| Compound | System | Theory | Remark | net Ir GPC at 100 °C [atoms/nm²] |
|---|---|---|---|---|
| Ir growth on Ir(211) by thermal ALD with (EtCp)Ir(chd)–O2–H2 cycles | doses: 10 Pa for 2 s then 100 Pa for 10 s then 100 Pa for 10 s, with 5 s purges, chd: 1,3-cyclohexadiene | a mean-field microkinetic model on optB88-vdW//rev-vdW-DF2 (worse than guessing on published processes) | this model missed its lab check; every site acts as a step edge in the model; the precursor already loosens a ligand as it lands; the model has no sink for the precursor's carbon, so any that stays limits growth; unlimited, CVD-like growth from an endless supply of gas, with solid C favoured; not yet steady | 200 |